With r2SCAN meta-GGA, we obtain for CrMn$_6$GaN$_2$ [P4/mmm, No. 123] an unscreened free-carrier plasma energy ħω_p of 3.20 eV, a lowest unscreened intraband plasma energy over electric-field directions of 2.60 eV, a lowest plasmon excitation energy of 13.41 eV, a solar absorptance of an opaque sample of 52 %, a luminous transmittance of a 10 nm thick film of 30 % and a width of the energy range where the principal components of Re ε differ in sign of 0.00 eV.